Calculated properties

formula	symmetry	case	functional	result
YCuGe	P63/mmc	(10-12) surface	PET-MAD	machine learning force field (MLFF) energy of nondissociative CH<sub>4</sub> adsorption at MLFF-relaxed geometries -0.43 eV; MLIP energy of adjacent coadsorbed CH<sub>4</sub> fragments (MLIP-relaxed structures) -0.57 eV
NiScSn (101)	#62	-	PET-MAD	machine learning force field (MLFF) energy of nondissociative CH<sub>4</sub> adsorption at MLFF-relaxed geometries -0.39 eV; MLIP energy of adjacent coadsorbed CH<sub>4</sub> fragments (MLIP-relaxed structures) -0.52 eV
ZrIrZn	Pnma	(210) surface	PET-MAD	machine learning force field (MLFF) energy of nondissociative CH<sub>4</sub> adsorption at MLFF-relaxed geometries -0.53 eV
CoErGa<sub>2</sub> (010)	#63	-	PET-MAD	machine learning force field (MLFF) energy of nondissociative CH<sub>4</sub> adsorption at MLFF-relaxed geometries -0.30 eV